Calculated properties

Task: estimate the r2SCAN+rVV10 result for HgCd5Br12 (C2/m).
Answer: formation energy per atom -0.96 eV atom⁻¹

Q: What does r2SCAN give for ScHf5P6 (C2/m)?
A: The reflectivity at 450 nm is 35 %, the reflectivity at 550 nm is 36 %, the reflectivity at 633 nm is 36 % and the reflectivity at 650 nm is 37 %.

Q: What does r2SCAN give for Y5ZrPt6 (Immm)?
A: The wavelength of the reflectance dip is 400 nm and the reflectance at the dip is 27 %.

Task: estimate the r2SCAN+rVV10 result for Cs2HgU3S8 (Cm).
Answer: magnetization M 0.29 Bohr magnetons per atom

Task: estimate the r2SCAN result for NaLa(SeO4)2 (P-1).
Answer: calculated VBM–CBM gap 4.56 eV

Task: estimate the r2SCAN result for La2YGaN (P4/mmm).
Answer: plasma frequency ω_p 3.11 eV, v_F,rms 4.65 ×10⁵ m/s, electrical resistivity times electron MFP 23.9 ×10⁻¹⁶ Ω m², minimum plasma energy ħω_p 3.11 eV, maximum plasma energy ħω_p 3.12 eV and resistivity–mean free path product along the best axis 23.4 ×10⁻¹⁶ Ω m²

Task: estimate the r2SCAN + spin-orbit coupling result for Tl2ZrW3O12 (C2).
Answer: SOC-induced valence-band spin splitting 2 meV, SOC-induced conduction-band spin splitting 120 meV and conduction-band spin-splitting coefficient α 0.45 eV Å

Task: estimate the r2SCAN result for Ni2ZnP (Pnma).
Answer: average Bader volume of Ni 11.2 Å3, average Bader volume of Zn 11.6 Å3 and average Bader volume of P 13.7 Å3